Simulation summary

Calculations on a Zn atom (bonded to 3 O; to 4 O without the defect; 2.48 Å from the defect) at an O vacancy holding two H (charge +2; as one H on metal and a hydroxyl; the missing O was bonded to 1 In, 1 Ga and 1 Zn; nearest metals In at 2.0 Å, Ga at 2.0 Å, Zn at 2.5 Å, Zn at 2.9 Å and Ga at 2.9 Å) in amorphous InGaZnO4 (cooled at 3 K/ps) with DFT-r2SCAN (remark: not checked against measurements; a learned potential made the glass; without the cell's charged background, about 0.2 eV higher per unit of positive charge; with the core hole its sign may differ) yield an initial-state Zn 1s binding-energy shift (relative to its element's mean in the defect-free film) of 1.16 eV and an initial-state Zn 1s binding-energy shift (relative to the same atom without the defect) of 0.88 eV.